Task: estimate the DFT (PBEsol) result for D022 VNi3 in I4/mmm (+1% uniaxial strain along [001]).
Answer: DOS within ~0.2 eV of EF 0.672 states/eV per atom, average vF 2.727 10⁵ m/s, E_strain 0.791 meV/atom and axial stress under uniaxial loading (tensile positive) 2.283 GPa

Task: estimate the PET-OMAD-S (machine-learned potential) result for Hf3Ti2Ga3 in P63/mcm.
Answer: atomic volume 17.7 Å³/atom

Task: estimate the PET-OMat-S (machine-learned potential) result for TiSi in Cmmm (at a pressure of 5 GPa).
Answer: atomic volume 14.1 Å³/atom

Q: What does DFT (PBEsol) give for SnTiS4 in Imma?
A: The largest Sn–ligand distance in the first coordination shell is 2.605 Å.